Simulation summary

[DFT-r2SCAN] LaRh2Pd4 in I4/mmm, No. 139: formation energy = -0.41 eV per atom